mBEEF predicts that Pt1 Se1 Sn1 in Pca21, orthorhombic (remark: doubtful: it includes the strain energy of another functional's geometry) has a formation energy per atom of -0.58 eV atom⁻¹.
DFT (PBEsol) gives HfSnO4 in I41/amd a formation energy per atom of -2.45 eV atom⁻¹.
PET-MAD-S 1.6 (machine-learned potential) predicts that CaAl2Te4 in I422 has a formation energy per atom of -0.92 eV atom⁻¹.
DFT (r2SCAN) gives Cu1 O3 Pb1 Sr1 in C2/c, monoclinic a formation energy per atom of -1.63 eV atom⁻¹.
r²SCAN+SOC predicts that Au4 Pt1 in I4/m, tetragonal (remark: doubtful: it includes the strain energy of another functional's geometry) has a formation energy per atom of 0.02 eV atom⁻¹.
DFT (PBEsol) gives Ni3Ge2 in Pmma a formation energy per atom of -0.36 eV atom⁻¹.
hybrid DFT (HSE06) predicts that Ge1 In1 La6 Pb1 in P-6, hexagonal has a formation energy per atom of -0.59 eV atom⁻¹.
hybrid DFT (HSE06) gives Ca2 Ge3 O8 in C2/m, monoclinic a formation energy per atom of -2.23 eV atom⁻¹.
PET-MAD-S 1.6 (machine-learned potential) predicts that TaRuSi in Pnma has a formation energy per atom of -0.71 eV atom⁻¹.
DFT (r2SCAN) gives Re3 Ru1 in Imm2, orthorhombic a formation energy per atom of -0.06 eV atom⁻¹.
GAM gives Bi1 Sc5 in Cmmm, orthorhombic (remark: doubtful: it includes the strain energy of another functional's geometry) a formation energy per atom of -0.12 eV atom⁻¹.
DFT (LDA) predicts that Sn3Si5 in P3m1 (remark: doubtful: it includes the strain energy of another functional's geometry) has a formation energy per atom of 0.18 eV atom⁻¹.
DFT (PBEsol) gives CaF2 in Fm-3m a formation energy per atom of -3.96 eV atom⁻¹. Measurements on CaF2 (Fm-3m) find a formation enthalpy of -1226.4 kJ/mol (fluorite, 298 K).
hybrid DFT (HSE06) predicts that tin monosulfide in P4/nmm, tetragonal (remark: doubtful: it includes the strain energy of another functional's geometry) has a formation energy per atom of -0.33 eV atom⁻¹. In experiments on SnS (Pnma), the formation enthalpy is -100 kJ/mol, or -0.518 eV/atom (298 K).
SevenNet-l3i5 (machine-learned potential) gives Ag3 O8 P2 Sc1 in C2/m, monoclinic a formation energy per atom of -1.85 eV atom⁻¹.
r²SCAN+D3(BJ) gives Mo2 S3 Se5 Ta2 in Cm, monoclinic a formation energy per atom of -0.95 eV atom⁻¹.
DFT (LDA) predicts that Pt1 Rh2 Ru1 in I4/mmm, tetragonal (remark: doubtful: it includes the strain energy of another functional's geometry) has a formation energy per atom of 0.01 eV atom⁻¹.
AM05 gives Mg2 N4 Si1 Ti1 in Pmn21, orthorhombic (remark: doubtful: it includes the strain energy of another functional's geometry) a formation energy per atom of -1.32 eV atom⁻¹.
PET-OMat-S (machine-learned potential) gives Eu1 Pd3 in Pm-3m, cubic a formation energy per atom of -0.55 eV atom⁻¹.
BEEF-vdW gives magnesium oxide in P63mc, hexagonal a formation energy per atom of -2.73 eV atom⁻¹. Experiment gives MgO (Fm-3m) a formation enthalpy of -601.6 kJ/mol.
hybrid DFT (HSE06) gives Bi1 O6 Pb2 Sc1 in P21/c, monoclinic a formation energy per atom of -1.58 eV atom⁻¹.
hybrid DFT (HSE06) predicts that Ba2Sr2Ca3 in P-1 (remark: doubtful: it includes the strain energy of another functional's geometry) has a formation energy per atom of 0.04 eV atom⁻¹.
AM05 gives TaNb2Mn3 in P4/mmm (remark: doubtful: it includes the strain energy of another functional's geometry) a formation energy per atom of -0.18 eV atom⁻¹.
SevenNet-l3i5 (machine-learned potential) gives CoAu5 in P4/mmm a formation energy per atom of 0.12 eV atom⁻¹.
DFT (r2SCAN) predicts that Co4 Ge4 Nb1 W3 in Pm, monoclinic has a formation energy per atom of -0.04 eV atom⁻¹.
hybrid DFT (HSE06) predicts that Pd3 Se2 in Cmcm, orthorhombic (remark: doubtful: it includes the strain energy of another functional's geometry) has a formation energy per atom of -0.33 eV atom⁻¹.
hybrid DFT (HSE06) gives Pd13 Si2 in P-1, triclinic (remark: doubtful: it includes the strain energy of another functional's geometry) a formation energy per atom of -0.42 eV atom⁻¹.
BEEF-vdW gives As4 Hf1 Ni4 Ti1 Zr1 in Pm, monoclinic (remark: doubtful: it includes the strain energy of another functional's geometry) a formation energy per atom of -0.71 eV atom⁻¹.
DFT (r2SCAN) predicts that Mg4 Pd7 Pt1 Zr4 in Cm, monoclinic has a formation energy per atom of -0.72 eV atom⁻¹.
r²SCAN+D3(BJ) gives TaGeTe4 in Cmc21 a formation energy per atom of -0.21 eV atom⁻¹.
r²SCAN+D4 gives O6 Ra1 Sb2 in P-31m, trigonal a formation energy per atom of -2.09 eV atom⁻¹.
DFT (r2SCAN) gives Nb1 Ni1 O4 in I41md, tetragonal a formation energy per atom of -2.07 eV atom⁻¹.